Crystal & Symmetry & Theory & Remark & Energy of mixing from AuIn2 and NiIn2 in the Fm-3m structure [meV/atom] \\
\hline
cubic Ni$_{3}$AuIn$_{8}$ & Pm$\bar{3}$m & OFR2 & doubtful & 6.129 \\